First-principles data

GaAlO3 (space group R-3), Zn substituting for Ga, 1 in 8 by PBEsol -> substitution energy E_sub 3.09 eV
hexagonal WMoS4 (space group No. 187), antimony atom occupying a molybdenum lattice site (Sb(Mo)), 1 out of 4 by r2SCAN (remark: doubtful: it includes the strain energy of another functional's geometry) -> substitution energy E_sub 5.72 eV
CdHg2S3 (space group P3m1), In substituting for Cd, 1 in 4 by PBE (remark: doubtful) -> substitution energy E_sub 0.26 eV
trigonal NbMoS2Se2 (space group No. 156), arsenic atom occupying a selenium lattice site (As(Se)) (next to 3 Mo), 1 out of 8 by PET-OMat-S (machine-learned potential) (remark: doubtful: it includes the strain energy of another functional's geometry) -> substitution energy E_sub 1.11 eV
monoclinic Ga2Al3P5 (space group No. 8), tin atom occupying a gallium lattice site (Sn(Ga)), 1 out of 6 by PBEsol -> substitution energy E_sub 1.63 eV
Cd6SSe5 (space group R3), Mg substituting for Cd (site 3 of 4), 1 in 12 by SevenNet-0 (machine-learned potential) -> substitution energy E_sub -1.24 eV
MgCoGeO4 (space group Imma), Al substituting for Ge, 1 in 4 by PBEsol -> substitution energy E_sub -3.11 eV
WSeTe, P substituting for Se in a sheet, 1 in 12 by MACE-MPA-0 (machine-learned potential) -> substitution energy E_sub 0.41 eV